DFT results

Si(100)-(2×1) with two Cl atoms per dimer, one at each end, Al atom (in CH3AlCl; bonded to C and Cl, and to Cl of the surface) of reacted AlMe2Cl (split into CH3AlCl2 (with Cl from the slab, with no bond to the surface) and CH3 (on Si)), 0.85 nm⁻² coverage | r²SCAN ΔSCF on r²SCAN+rVV10 geometries (remark: not checked against measurements; other products may be lower) | ΔEB(Al 2p3/2) relative to gaseous Me2AlCl (reference Al bound to 2 C and Cl) -0.16 eV | initial-state part of the Al 2p3/2 shift (relative to Al bonded to 2 C and Cl in gaseous AlMe2Cl) 1.11 eV | final-state (screening) part of the Al 2p3/2 shift (relative to Al bonded to 2 C and Cl in gaseous AlMe2Cl) -1.27 eV
m-HfO2 (100) slab in vacuum (P21/c, 5 cation layers), adsorbate-free | r²SCAN+rVV10 (remark: not checked against measurements) | surface stress σs parallel to the 5.18 Å side of the cell (+ tensile, − compressive) 1.95 N/m | surface stress component perpendicular to the 5.18 Å axis (positive in tension) 1.83 N/m | shear surface stress along the 5.18 Å cell edge (absolute value) 2.76 N/m
AlN(10-10) (clean surface), surface Al atom (bonded to 3 N, and to O of the adsorbate; 0.1 Å above the adsorbate-free surface's top heavy atom) beside reacted MoO2Cl2 (split into ClMoO2 (on Al and N) and Cl (on Al)), 1.08 nm⁻² coverage | HSE06 ΔSCF on r²SCAN+rVV10 geometries (remark: its lab check passed, but had no case like this; other products may be lower) | Al 2p3/2 chemical shift referenced to the substrate's own Al 2p3/2 line 0.83 eV
P42/nmc-phase Hf0.5Zr0.5O2 whose cation sites are 12.5% Y and whose O sites are 3.12% vacant, the vacancies compensating the dopant, εxx = εyy = 0% referred to the polar phase's (001) plane, this phase's own lowest-energy orientation, one SQS realization, Hf14Zr14Y4O62 | LDA (remark: the same calculation in r2SCAN+rVV10 missed its lab check; the tetragonal cell is distorted, and is tetragonal only on average) | average clamped static dielectric constant 29.8 | static relative permittivity perpendicular to the film plane, strain held fixed, 4-fold axis lying in the plane 31.4 | lowest eigenvalue of the clamped static dielectric tensor 24.8 | intermediate principal static dielectric constant at constant strain 29.2 | greatest principal value of the static relative permittivity tensor at zero strain change 35.4
chromium–rhodium neutral-atom pair in isolation, lowest state found, referenced to the free atoms | scalar-relativistic MP2 (remark: not checked against measurements; far from CCSD(T), as second order isn't enough) | interatomic potential energy U(r) at r = 1.3 Å 16.94 eV | interatomic potential energy U(r) at r = 1.4 Å 7.395 eV | interatomic potential energy U(r) at r = 1.5 Å 2.873 eV
amorphous TiO2 with 4.1 OH/nm², reaction O-H* + Hf(NMe2)4 → O-Hf(NMe2)3* + HNMe2 (Hf(NMe2)4 = tetrakis(dimethylamido)hafnium) at a full inhibitor layer of pyridine (bound by pyridine + H* → C5H6N*; 1.4 per nm²), A = 1.46 nm², P = 10 Pa | transition-state theory on HSE06-D3(BJ)//r²SCAN+rVV10 (remark: not checked against measurements; includes a rearrangement of the surface; one patch of a glass that a learned potential made; the reference layer relaxed to a lower form; with estimated vibrations) | Arrhenius activation energy for product desorption into the gas phase at 250 °C 0.63 eV | lg(k_des/s⁻¹) for gaseous product desorption, T = 250 °C 12.0
Ag_Ir defect 0.3 Å beneath the Al/Ir-terminated (110) surface of IrAl | rev-vdW-DF2 | signed vertical distance of Ag above the clean slab's top atoms 0.09 Å | Ag displacement from the ideal lattice site 0.34 Å | minimum Ag–Al interatomic distance 2.71 Å | minimum Ag–Ir interatomic distance 2.94 Å | Bader charge on Ag -0.65 e | maximum displacement of the host atoms 0.11 Å
gaseous ScBr2(NH2), name: amidodibromoscandium | ωB97M-V//ωB97X-D3(BJ) (remark: not checked against measurements) | first vertical ionization energy 10.24 eV | AIE 9.43 eV | EA (vertical) 1.02 eV | adiabatic electron affinity EA_ad 1.30 eV | anion vertical detachment energy 1.51 eV